{"compound": "bimolecular oxidative-addition reaction between Ni(PF3)3(g) and SiH4(g) producing NiH(SiH3)(PF3)3(g)", "method": "ωB97X-D3(BJ)", "Hirshfeld partial charge on the Ni atom of the first reactant [e]": -0.19, "length of the reacting Si–H bond in the second reactant [Å]": 1.48, "BO_Mayer(Si–H) of the reacting bond in reactant 2": 0.96, "Hirshfeld (stockholder) charge of silicon in the second reactant [e]": 0.29}
{"compound": "the gas-phase oxidative addition Ni(CO)3 + H2 → NiH2(CO)3", "method": "ωB97X-D3(BJ)", "Hirshfeld partial charge on the Ni atom of the first reactant [e]": -0.04, "length of the reacting H–H bond in the second reactant [Å]": 0.76, "Mayer bond order of the reacting H–H bond in the second reactant": 1.00}